First-principles data

Calculations on the gas-phase ligand exchange Rh(EtCp)(CO)2 + AlCl3 → RhCl(CO)2 + Al(EtCp)Cl2 with ωB97M-V//ωB97X-D3(BJ) yield a κ_Eckart (highest TS, 100 °C) of 1, a κ_Eckart (highest TS, 200 °C) of 1, a κ_Eckart (highest TS, 300 °C) of 1 and a κ_Eckart (highest TS, 400 °C) of 1.
With ωB97M-V//ωB97X-D3(BJ), we obtain for the gas-phase protolysis Ti(CH3)2Cp2 + N2H4 → Ti(NH2NH)(CH3)Cp2 + CH4 a κ_Eckart (highest TS, 100 °C) of 8.2, a κ_Eckart (highest TS, 200 °C) of 3, a κ_Eckart (highest TS, 300 °C) of 2 and a κ_Eckart (highest TS, 400 °C) of 1.7.
With ωB97M-V//ωB97X-D3(BJ), we obtain for the gas-phase protolysis Al(CH3)(NH2)2 + NH3 → Al(NH2)3 + CH4 a κ_Eckart (highest TS, 100 °C) of 5.2, a κ_Eckart (highest TS, 200 °C) of 2.6, a κ_Eckart (highest TS, 300 °C) of 1.9 and a κ_Eckart (highest TS, 400 °C) of 1.6.
With ωB97M-V//ωB97X-D3(BJ), we obtain for the oxidative addition reaction PtCl2(CO) + PH3 → PtH(PH2)Cl2(CO) in the gas phase a κ_Eckart (highest TS, 100 °C) of 1, a κ_Eckart (highest TS, 200 °C) of 1, a κ_Eckart (highest TS, 300 °C) of 1 and a κ_Eckart (highest TS, 400 °C) of 1.
With ωB97M-V//ωB97X-D3(BJ), we obtain for the gas-phase protolysis Pt(MeCp)(CH3)2(NH2) + NH3 → Pt(MeCp)(CH3)(NH2)2 + CH4 a κ_Eckart (highest TS, 100 °C) of 5.5, a κ_Eckart (highest TS, 200 °C) of 2.5, a κ_Eckart (highest TS, 300 °C) of 1.8 and a κ_Eckart (highest TS, 400 °C) of 1.5.
With ωB97M-V//ωB97X-D3(BJ), we obtain for the gas-phase oxidative addition Mo(EtCp)2 + H2O → MoH(EtCp)2(OH) a singlet-path transmission coefficient κ (Eckart tunneling, highest TS, 100 °C) of 3.8, a singlet-path transmission coefficient κ (Eckart tunneling, highest TS, 200 °C) of 2.2, a singlet-path transmission coefficient κ (Eckart tunneling, highest TS, 300 °C) of 1.7 and a singlet-path transmission coefficient κ (Eckart tunneling, highest TS, 400 °C) of 1.4.
With ωB97M-V//ωB97X-D3(BJ), we obtain for the gas-phase silylation VOCl3 + SiHCl3 → VO(SiCl3)Cl2 + HCl a κ_Eckart (highest TS, 100 °C) of 1.1, a κ_Eckart (highest TS, 200 °C) of 1.1, a κ_Eckart (highest TS, 300 °C) of 1.1 and a κ_Eckart (highest TS, 400 °C) of 1.
Calculations on the gas-phase ligand exchange MoCp2Cl2 + AlH3 → MoHCpCl2 + AlH2Cp with ωB97M-V//ωB97X-D3(BJ) yield a κ_Eck (highest-energy TS, triplet channel, 100 °C) of 1, a κ_Eck (highest-energy TS, triplet channel, 200 °C) of 1, a κ_Eck (highest-energy TS, triplet channel, 300 °C) of 1 and a κ_Eck (highest-energy TS, triplet channel, 400 °C) of 1.